{"compound": "thermal ALD of TiSi2 on Si-terminated C49-TiSi2(021) (axes a < c < b) from Ti(N(CH3)2)3Cp, then Si2Cl6, then H2", "system": "doses: 10 Pa for 2 s then 100 Pa for 10 s then 100 Pa for 10 s, with 5 s purges", "method": "a mean-field microkinetic model on rev-vdW-DF2 (worse than guessing on published processes)", "remark": "this model missed its lab check; the model has no sink for the precursor's carbon, so any that stays limits growth; no growth of TiSi2, with solid TiN favoured; that may be false, as this functional puts deposition too far uphill", "net growth per cycle (GPC) of Si at 400 °C [atoms/nm²]": 0.00, "net growth per cycle (GPC) of Ti at 400 °C [atoms/nm²]": 0.00}
{"compound": "Ti5Si3-on-Ti5Si3(0001) thermal ALD (Si/Ti-terminated starting surface, Ti(CH3)Cl3 pulse then SiH3Cl pulse)", "system": "doses: 10 Pa for 2 s then 100 Pa for 10 s, with 5 s purges", "method": "a mean-field microkinetic model on RPBE//rev-vdW-DF2 (worse than guessing on published processes)", "remark": "this model missed its lab check; growth from the precursor alone may be false; the model has no sink for the precursor's carbon, so any that stays limits growth; saturation is unsure, as dense layers rebuild the surface; no growth of Ti5Si3, with solid SiC favoured; that may be false, as this functional puts deposition too far uphill; the precursor alone deposits more if its residues can form a compound", "net growth per cycle (GPC) of Si at 300 °C [atoms/nm²]": 0.00, "net growth per cycle (GPC) of Ti at 300 °C [atoms/nm²]": 0.00}